compound  symmetry  theory  result
BaAu4In3  No. 123  DFT (r2SCAN)  density of states at the Fermi energy including spin-orbit interaction 0.37 per eV per atom
Hf4AlSi4  C2/m  DFT (r2SCAN)  density of states at the Fermi energy including spin-orbit interaction 0.41 per eV per atom; cohesive energy Ec including the spin-orbit interaction 5.90 eV/atom